* Ga3Al3P4As2 (P-4m2), neutral Cu interstitial, 24-atom cell, from the pure elements: GGA-PBEsol defect formation energy 1.68 eV
* Sn₃Sb₂As (#139), (110) face, 12.0 Å film: r2SCAN+SOC vacuum work function 4.61 eV
* Ga₄ZnCu₃Ca₂ (#115), Sn dopant on a Ga site (Sn(Ga)) (site 3 of 3), 1 in 16: BEEF-vdW DOS within ~0.4 eV of EF 0.410 states/eV per atom
* AgAl3 (P4/nmm), (100) surface, 10.1 Å film: TM vacuum work function 4.21 eV
* Cu₄AgLi₃Ba₄As₈ (#121): MS0 DOS within ~0.4 eV of EF 0.371 states/eV per atom
* PuOCl (P4/nmm), (100) surface, 9.8 Å film: GGA-PBEsol average nearest-neighbor distance 2.468 angstrom, height difference between the highest and lowest nuclei in the film 7.877 angstrom, closest atom–atom distance 2.164 angstrom
* Ag5Al2 (P-1), Ga substituting for Al, 1 in 8: WC (remark: doubtful: it includes the strain energy of another functional's geometry) substitutional energy 0.26 eV
* PtSnO₄ (#12), freestanding sheet, 2 layers: r2SCAN+D3(BJ) orientationally averaged effective hole mass (harmonic average) 2.268 m_e